Calculated properties

We ran r²SCAN+rVV10+SOC on Pb3ZnSTeSe2 [Amm2, #38] (remark: doubtful: the cell and its end members may not have kept one structure) and found that its energy of mixing ΔE_mix (reference states: Pb3ZnSTe3 and Pb3ZnSSe3, both in space group Amm2) is 30.09 meV per atom.